[r²SCAN] glassy InGaZnO4, O atom (neighbours Ga at 1.85 Å (which has 4 O), Zn at 2.05 Å (5 O), Zn at 2.12 Å (5 O), In at 2.19 Å (5 O); 3.77 Å from the defect) at interstitial H (charge -1; as H on metal; nearest metals Zn at 1.6 Å, In at 1.9 Å, Zn at 2.6 Å, Ga at 3.0 Å and In at 3.3 Å) (remark: not checked against measurements; a learned potential made the glass; usually not the lowest form at this charge; without the cell's charged background, about 0.2 eV higher per unit of positive charge; with the core hole its sign may differ): ΔEB(O 1s, initial state) with respect to the pristine-film O average = 0.07 eV, change in the atom's initial-state O 1s binding energy on introducing the defect = -0.53 eV